At the ωB97M-V/SMD//B3LYP-D4 level, the second transition state in the aqueous cleavage of the Ti-N bond of Ti(OH)3-NHTi(OH)3 (a cluster model of the oxidised surface of a nitride of Ti) by HF (3 further explicit waters, etchant at 1 mol/L, a path on which the metal first binds the new group; at this point: Ti-N breaks) shows a q_IAO(central Ti) of 1.56 e and an IAO charge q(N) of the leaving atom of -0.89 e.